Calculated properties

## the aqueous reaction H2O + [SiH2(OH)(BH3)]⁻ → SiH2(OH)2 + [BH4]⁻, undissociated molecules at 1 mol/L in pure water, no explicit solvent
ωB97M-V/SMD//B3LYP-D4 results
remark: checked against only a few measurements
ΔrG(25 °C): -101.6 kJ/mol
reaction energy (electronic, no ZPE or thermal corrections): -90.1 kJ/mol

## the aqueous reaction HF + Si(OH)3(SiH3) → SiF(OH)3 + SiH4, undissociated molecules at 1 mol/L in pure water, no explicit solvent
ωB97M-V/SMD//B3LYP-D4 results
remark: checked against only a few measurements; the continuum hydrates HF too weakly
ΔrG(25 °C): -163.8 kJ/mol
reaction energy (electronic, no ZPE or thermal corrections): -155.5 kJ/mol